DFT results

orthorhombic FeB<sub>2</sub> (Pnma, orthorhombic), temperature: 300 by r2SCAN meta-GGA => lattice thermal conductivity along c at 300 K by the Boltzmann equation in r2SCAN 51.65 W/(m K)